Q: What does r2SCAN+rVV10 give for W(110) on ZrO2(001) (baddeleyite structure) (remark: this method failed a lab check: a work of adhesion's change between two substrates)?
A: The work of separation is 2.28 J/m², the work of adhesion (at most twice the metal's surface energy) is 2.28 J/m² and the contact angle is 115 degrees.

Q: What does r2SCAN+rVV10 give for a film of CaCN2(01-12) on hexagonal GaN(11-20)?
A: The work of separation is 0.830 J/m², the shortest distance across is 2.04 Å and the interface dipole is -0.852 eV.

Q: What does r2SCAN+rVV10 give for Fm-3m LiI(100) on I-42d MgSiAs2(001), fit 2?
A: The work of separation is 0.302 J/m², the shortest distance across is 2.66 Å and the interface dipole is -1.46 eV.

Task: estimate the r2SCAN+rVV10 result for a film of Mg2Si(111) on Ge(111).
Answer: work of separation 1.20 J/m², shortest distance across 2.62 Å and interface dipole -1.69 eV

Q: What does r2SCAN+rVV10 give for a film of NdSb(100) on KCl(100), lattice match 2 (remark: this method failed a lab check: work of separation)?
A: The work of separation is 0.262 J/m².

Task: estimate the r2SCAN+rVV10 result for a film of Ba2Nb5O9(001) on LiI(100) (remark: this method failed a lab check: work of separation).
Answer: work of separation 0.847 J/m²

Q: What does r2SCAN+rVV10 give for a film of Ge(110) on Bi2Al4O9(100)?
A: The work of separation is 1.13 J/m², the shortest distance across is 1.84 Å and the interface dipole is 1.76 eV.

Q: What does r2SCAN+rVV10 give for a film of InN(10-10) on ScAl3N4(010) [wurtzite (11-20)]?
A: The work of separation is 2.02 J/m², the shortest distance across is 1.92 Å and the interface dipole is 0.744 eV.

Task: estimate the r2SCAN+rVV10 result for I4/mmm In(101) on P42/mnm GeO2(100) (remark: this method failed a lab check: work of separation).
Answer: work of separation 0.562 J/m²

Q: What does r2SCAN+rVV10 give for a film of AlN(10-10) on zinc-blende BN(111)A, lattice match 4?
A: The work of separation is 2.26 J/m², the shortest distance across is 1.55 Å and the interface dipole is 0.892 eV.

Q: What does r2SCAN+rVV10 give for a film of MoSi2(101) on rhombohedral Al2O3(0001) (remark: this method failed a lab check: work of separation)?
A: The work of separation is 1.34 J/m².

Q: What does r2SCAN+rVV10 give for a film of BaMoO3(100) on MnPt(001)?
A: The work of separation is 2.94 J/m², the shortest distance across is 1.93 Å and the contact potential is -1.31 eV.